First-principles data

Pt2Ag13 in P-1 by r²SCAN -> maximum ρλ over the transport axes 15.2 ×10⁻¹⁶ Ω m²
ZrPt6Cu5 in No. 65 by r²SCAN -> maximum ρλ over the transport axes 15.3 ×10⁻¹⁶ Ω m²
GaSn2 in R-3m by r²SCAN -> maximum ρλ over the transport axes 7.89 ×10⁻¹⁶ Ω m²
Zr6CrIn2 in No. 189 by r²SCAN -> maximum ρλ over the transport axes 55.9 ×10⁻¹⁶ Ω m²
Nb4SiB in No. 124 by r²SCAN -> maximum ρλ over the transport axes 20.7 ×10⁻¹⁶ Ω m²
Ti3C2P in No. 194 by r²SCAN -> maximum ρλ over the transport axes 21.7 ×10⁻¹⁶ Ω m²
Sc5NbRu6 in No. 71 by r²SCAN -> maximum ρλ over the transport axes 10.7 ×10⁻¹⁶ Ω m²
LaRu2Sn2B in P4/mmm by r²SCAN -> maximum ρλ over the transport axes 24.4 ×10⁻¹⁶ Ω m²